First-principles data

crystal & system & method & remark & final-state (FS) bond length of the new N–Hf bond [Å] \\
\hline
chlorinated monoclinic HfO$_{2}$($\bar{1}$11) surface with 2.3 terminal and 6.9 bridging Cl atoms per nm² & reaction Cl* + HfCp(NMe2)3 → NMe2* + Hf(C5H5)Cl(NMe2)2 (HfCp(NMe2)3 = (cyclopentadienyl)tris(dimethylamido)hafnium), A = 1.31 nm² per cell & r2SCAN+rVV10 & includes the strain of a crowded layer & 2.08 \\